DFT (r2SCAN) predicts that In solute atom in the [001]-tilt Σ5 (310) symmetric grain boundary of bcc Mo (A = 0.78 nm² per solute) (remark: this method missed its lab check) has a solute binding energy at the most stable site relative to a substitutional site in bulk Mo, negative if bound of -0.61 eV.